First-principles data

r²SCAN run on Ca/Si co-substituted wurtzite AlN with cation-site fractions of 8.33% Ca and 8.33% Si, single-domain (0001) epitaxial film, +1% biaxial strain, alloy modeled by one Al40Ca4Si4N48 SQS (remark: not checked against measurements) finished: C11 = 338 GPa, C12 = 117 GPa, C13 = 107 GPa, C33 = 308 GPa, C44 = 109 GPa
transition-state theory on PBE0-D3(BJ)//ωB97M-V run on gas-phase reaction Ru(acac)2(cod) + H2 → RuH(acac)(cod) + Hacac, acac: acetylacetonato, cod: 1,5-cyclooctadiene (remark: not checked against measurements; oxidative addition wasn't searched) finished: log10 of the effective first-order rate constant in s⁻¹ for 100 Pa of coreactant at 200 °C = -4.3, log10 of the effective first-order rate constant in s⁻¹ for 100 Pa of coreactant at 300 °C = -2.8, log10 of the effective first-order rate constant in s⁻¹ for 100 Pa of coreactant at 400 °C = -1.8
DD-PBE0 run on hydrogen interstitial (H_i) in low-density amorphous InGaZnO4, density 4.75 g/cc, realization no. 6 of the 168-atom cell (remark: a learned potential made the glass; the activation energy is too high, to judge by measurements) finished: long-range diffusion barrier relative to the most stable site, q = +1 = 1.54 eV
TASK on r2SCAN geometries run on 4H-SiC (P63mc) with Sb on 6.25% of the C sites (3.0×10²¹ cm⁻³), periodic array of neutral dopants, site beside 4 Si (hexagonal), at the undoped r2SCAN lattice, site symmetry 3m, no spin-orbit coupling (remark: not checked against measurements; another form is close in energy, and other methods may prefer it; the conduction band edge is ill-defined) finished: shift ΔE of the lowest CBM-derived majority-spin level upon doping = -0.360 eV, lowest majority-spin CBM sublevel spectral weight = 15 %, energy shift upon doping of the second-lowest majority-spin level of the split conduction band minimum = 0.133 eV, spectral weight of the second-lowest level into which the conduction band edge splits (majority spin) = 42 %, shift on doping of the third-lowest level into which the conduction band edge splits (majority spin) = 0.359 eV, spectral weight of the third-lowest level into which the conduction band edge splits (majority spin) = 19 %
HSE06 on r2SCAN geometries run on In-Zn-O in the amorphous phase (In:Zn at. ratio 1:3), In atom (neighbours O at 2.06, 2.07, 2.17, 2.27, 2.36 and 2.46 Å; nearest metal Zn at 3.17 Å; 3.31 Å from the defect) at interstitial H (charge 0; as H on metal; nearest metals Zn at 1.7 Å, Zn at 2.1 Å, Zn at 2.8 Å, Zn at 3.0 Å and Zn at 3.1 Å) (remark: a learned potential made the glass; the structure isn't a minimum in HSE06; this method's Ga and In couplings were 30 to 70% too small in two measured radicals; the isotropic part lacks core polarization; this form is never the stable one in HSE06) finished: A_iso(¹¹⁵In) = -25.4 MHz, A_min(¹¹⁵In) (hyperfine principal value of smallest magnitude) = -25.1 MHz, ¹¹⁵In A-tensor principal value (middle by absolute value) = -25.4 MHz, ¹¹⁵In A-tensor principal value (largest by absolute value) = -25.8 MHz
r²SCAN run on amorphous phase of In-Ga-Zn-O with 10:1:1 cation stoichiometry, O atom (neighbours Ga at 1.93 Å (which has 5 O), In at 2.16 Å (4 O), In at 2.17 Å (3 O), In at 2.36 Å (6 O); 2.34 Å from the defect) at an O vacancy holding one H (charge -1; as H on metal; the missing O was bonded to 3 In; nearest metals In at 2.1 Å, In at 2.2 Å, In at 2.3 Å, In at 2.6 Å and In at 3.6 Å) (remark: such values missed their lab check; a learned potential made the glass; it may ionize in a larger cell; metals trap two of the electrons, and in HSE06 such forms are almost never as stable as charge +1) finished: ¹⁷O QCC (C_Q) = -0.68 MHz, asymmetry parameter η of the electric field gradient tensor = 0.46
RPBE run on AsH3 adsorbed on the Mo(110)(2×1)-O surface with O in threefold hollows at 1/2 ML, coverage 0.89 per nm², reacted: split into AsH (on Mo) and 2 × H (on Mo), 2 As-H bonds opened (remark: not checked against measurements; other products may be lower) finished: adsorption energy with surface reaction, referenced to the gas-phase molecule (exothermic negative) = -1.09 eV
DD-PBE0 run on F on O's site in amorphous Ga-Zn oxide (Ga:Zn = 2:1), at an O site originally bonded to Ga at 1.87 Å, Ga at 1.90 Å, Ga at 1.94 Å (remark: a learned potential made the glass; not checked against measurements; one site in one model) finished: reaction energy for filling the oxygen vacancy with ½F2 (charge state 0 → +1, Fermi level at the CBM, negative if favorable) = -3.04 eV, reaction energy for filling the oxygen vacancy with ½F2 (charge state +2 → +1, Fermi level at the CBM, negative if favorable) = -5.45 eV
optB86b-vdW run on antiparallel ZrSe2 bilayer undergoing an interlayer translation from the AbC AcB to the AbC BaC registry, out-of-plane pressure of 8 GPa, stacking labeled bottom to top, anions in uppercase (remark: the same calculation in r2SCAN+rVV10 missed its lab check; sensitive to the choice of valence shells) finished: shear DW width (FK model) = 2.04 nm
optB88-vdW//rev-vdW-DF2 run on the reaction star-C4* → CCC* + C* on Ir(211), star-C4: three bare carbon atoms around a fourth (remark: the same calculation in rev-vdW-DF2 missed its lab check; the surface itself rearranges) finished: E_a from the adsorbed reactant = 0.95 eV
HSE06 at r2SCAN's lattice run on β-Si3N4 (P63/m), C on N's site next to O on N's site, charge 0, Cs symmetry, local vibrational mode: the only one, mainly a stretch of Si-C finished: harmonic frequency = 1196 cm-1
RPBE//rev-vdW-DF2 run on H2O adsorbed on the Si-terminated NbSi2(10-12) surface (remark: the same calculation in rev-vdW-DF2 missed its lab check) finished: binding energy to the surface (negative if bound) = -0.10 eV
HSE06 ΔSCF run on atomistic model 3 of SiO2 on the basal planes of 4H-SiC, O atom (bonded to 2 Si at 1.62 to 1.63 Å with an angle of 125°; 5.0 Å into the amorphous SiO2 from the interface at the Si face (0001) of 4H-SiC) in a stack (remark: atoms' shifts narrowly missed their lab check; one small model of the interface) finished: O 1s core-level shift with respect to the mean binding energy in the a-SiO2 interior = -0.13 eV
transition-state theory on RPBE//r2SCAN+rVV10 run on H-terminated Si(001)-(2×1) apart from the reaction site, with one Sb atom in the nearest equivalent top-layer site not bonded to the reaction site, reaction Cl* + H* → HCl(g) (recombinative desorption) at the two atoms of one dimer (Si-Cl and Si-H), no H on Sb, 2.36 nm² surface cell (remark: r2SCAN+rVV10 missed its lab check on barriers; the products lie above the transition state; the saddle may be that of another motion) finished: log10 of k in 1/s for the activated step at a temperature of 400 °C = -4.2, log10 of k in 1/s for the activated step at a temperature of 600 °C = 0.2, log10 of k in 1/s for the activated step at a temperature of 800 °C = 3.0, log10 of k in 1/s for the activated step at a temperature of 1000 °C = 4.8
PBEsol at r2SCAN's lattice run on monoclinic gallia, complex of a Zn-on-Ga substitution and a Be-on-Ga substitution, charge -1, at a 4-fold site of Ga and a 6-fold site of Ga, C1 symmetry, atom: the defect's Be, with 4 O as neighbours finished: ω_E (stiffest axis, all other atoms clamped) = 615 cm-1
transition-state theory on ωB97M-V//r2SCAN+rVV10 run on m-ZrO2(-111) hydroxylated with 4.5 bridging OH nm⁻², reaction butanal → butanal* (bound by its C and its O), 1.33 nm² periodic slab, gas held at 10 Pa (remark: r2SCAN+rVV10 missed its lab check on sticking probabilities; includes a rearrangement of the surface; with estimated vibrations) finished: base-10 logarithm of the unimolecular rate constant from the adsorbed state in s⁻¹ at 250 °C = 10.3